Simulation summary

Q: What does PBEsol ΔSCF on r²SCAN+rVV10 geometries give for a C atom (bonded to 2 H, C and Zn, and to Al of the surface) of intact adsorbed ZnEt2 on bare amorphous Al2O3 (coverage 0.90 per nm²) (remark: not checked against measurements; one small patch, and a learned potential made the glass; at best metastable, as a reacted form is lower; a bond of the surface opens)?
A: The C 1s binding energy shift referenced to C bonded to 2 H, C and Zn in gaseous diethylzinc is 0.23 eV.

Task: estimate the HSE06 ΔSCF on r²SCAN+rVV10 geometries result for a C atom (bonded to N and 2 C; one of 2 alike) of intact adsorbed benzotriazole on bare (100)-oriented silicon surface with asymmetric dimers in a primitive (2×2) pattern (adsorbed at an areal density of 0.85/nm²) (remark: not checked against measurements; less sure, as electrons probably drifted into a level that the hole pulls down).
Answer: core-level C 1s binding-energy shift (relative to C bonded to N and 2 C in gaseous benzotriazole, a mean over 2 such atoms) -0.41 eV

Task: estimate the r²SCAN ΔSCF on r²SCAN+rVV10 geometries result for a C atom (in C7H6O; bonded to H and 2 C; one of 5 alike) of reacted benzaldehyde (inserted into a surface Si-O bond) on OH-terminated amorphous SiO2 (4.1 OH nm⁻²) (adsorbed at an areal density of 0.69/nm²) (remark: not checked against measurements; one small patch, and a learned potential made the glass; the surface is metastable, as it has a lower form; other products may be lower).
Answer: core-level C 1s binding-energy shift (relative to C bonded to H and 2 C in gaseous benzaldehyde, a mean over 5 such atoms) -0.57 eV, initial-state part of the C 1s shift (relative to C bonded to H and 2 C in gaseous benzaldehyde, a mean over 5 such atoms) 0.07 eV and final-state (screening) part of the C 1s shift (relative to C bonded to H and 2 C in gaseous benzaldehyde, a mean over 5 such atoms) -0.64 eV

Q: What does PBEsol ΔSCF on r²SCAN+rVV10 geometries give for a C atom (in C12H9Co2O6; bonded to O and Co; C-O 1.23 Å, C-Co 1.66 Å) of reacted dicobalt hexacarbonyl tert-butylacetylene (split into C12H9Co2O6 (on N and Si) and H (on N)) on bare β-Si3N4 (0001) surface (adsorbed at an areal density of 0.67/nm²) (remark: not checked against measurements; the surface is metastable, as it has a lower form; other products may be lower; less sure, as electrons probably drifted into a level that the hole pulls down)?
A: The core-level C 1s binding-energy shift (relative to C bonded to O and Co in gaseous CCTBA, a mean over 6 such atoms) is -1.26 eV.

Q: What does r²SCAN ΔSCF on r²SCAN+rVV10 geometries give for a C atom (in C12H29N3Ta; bonded to 2 H, N and C; one of 4 alike) of the adsorbed product of the step O-H* + Ta(NtBu)(NEt2)3 → O-Ta(NtBu)(NEt2)2* + HNEt2 on OH-terminated amorphous HfO2 (6.7 OH nm⁻²) (adsorbed at an areal density of 0.84/nm²) (remark: not checked against measurements; one small patch, and a learned potential made the glass; the product may have lower forms)?
A: The core-level C 1s binding-energy shift (relative to C bonded to 2 H, N and C in gaseous Ta(NtBu)(NEt2)3, a mean over 6 such atoms) is -0.84 eV, the initial-state part of the C 1s shift (relative to C bonded to 2 H, N and C in gaseous Ta(NtBu)(NEt2)3, a mean over 6 such atoms) is -0.13 eV and the final-state (screening) part of the C 1s shift (relative to C bonded to 2 H, N and C in gaseous Ta(NtBu)(NEt2)3, a mean over 6 such atoms) is -0.71 eV.

Task: estimate the r²SCAN ΔSCF on r²SCAN+rVV10 geometries result for a C atom (in C2H6N; bonded to 3 H and N; C-N 1.45 Å) of reacted HfCp(NMe2)3 (split into C9H17HfN2 (on Al and N) and C2H6N (on Al)) on bare, unpassivated (10-10) AlN (adsorbed at an areal density of 0.59/nm²) (remark: not checked against measurements; other products may be lower).
Answer: XPS C 1s chemical shift referenced to C bonded to 3 H and one N in gaseous tris(dimethylamido)cyclopentadienylhafnium -0.81 eV, C 1s BE shift (initial-state only, vs. C bound to 3 H and N in CpHf(NMe2)3 gas) 0.11 eV and relaxation contribution to the C 1s XPS chemical shift relative to carbon bonded to 3 H and one N in gas-phase tris(dimethylamido)cyclopentadienylhafnium -0.92 eV

Q: What does PBEsol ΔSCF on r²SCAN+rVV10 geometries give for a C atom (bonded to O and Co; one of 2 alike) of intact adsorbed dicobalt hexacarbonyl tert-butylacetylene on bare (111)-oriented copper surface (adsorbed at an areal density of 0.67/nm²) (remark: not checked against measurements; partly dissociated, with a bond stretched by over 18%)?
A: The core-level C 1s binding-energy shift (relative to C bonded to O and Co in gaseous CCTBA, a mean over 6 such atoms, after adding the adsorbate-free surface's work function) is -2.17 eV.

Q: What does RPBE ΔSCF on r²SCAN+rVV10 geometries give for a C atom (bonded to 3 H and C; one of 2 alike) of intact adsorbed iPrOH on 0.25 ML O(fcc)/Ir(111)-(2×2) (adsorbed at an areal density of 0.98/nm²) (remark: not checked against measurements; the hole is probably overscreened in this small cell)?
A: The core-level C 1s binding-energy shift (relative to C bonded to 3 H and C in gaseous iPrOH, a mean over 2 such atoms, after adding the adsorbate-free surface's work function) is -0.18 eV.

Q: What does PBEsol ΔSCF on r²SCAN+rVV10 geometries give for a C atom (in C3H9Si; bonded to 3 H and Si, and to Ru of the surface; one of 2 alike) of the adsorbed product of the step SiMe3(NMe2) → SiMe3* + NMe2* on bare Ru(0001) (coverage 0.99 per nm²) (remark: not checked against measurements; the product may have lower forms)?
A: The core-level C 1s binding-energy shift (relative to C bonded to 3 H and Si in gaseous SiMe3(NMe2), after adding the adsorbate-free surface's work function) is -0.75 eV.

Task: estimate the r²SCAN ΔSCF on HSE06 geometries result for a C atom (bonded to 1 H at 1.10 Å and 3 Si at 1.86 to 1.87 Å; bonded to the added H; 1.0 Å into the 4H-SiC from the interface at the Si face (0001) of 4H-SiC) at a Si vacancy with added 2 H (charge 0; 3.0 Å into the 4H-SiC from the interface at the Si face (0001) of 4H-SiC) in a stack of SiO2 on the (0001) and (000-1) surfaces of 4H-SiC (remark: atoms' shifts narrowly missed their lab check; one small model of the interface).
Answer: C 1s core-level shift relative to the same atom in the defect-free structure 0.10 eV